Crystal  System  Theory  Remark  ⁷¹Ga quadrupole coupling C_Q (eQV_zz/h) [MHz]
amorphous InGaZnO4 of low density (4.75 g/cm³)  Ga atom (bonded to 4 O; 3.49 Å from the defect) at an O vacancy holding one H (charge +1; as H on metal; the missing O was bonded to 2 In, 1 Ga and 1 Zn; nearest metals Ga at 2.0 Å, In at 2.0 Å, In at 2.5 Å, Zn at 2.8 Å and Zn at 3.5 Å)  HSE06 on r²SCAN geometries  such values missed their lab check; a learned potential made the glass  -19.6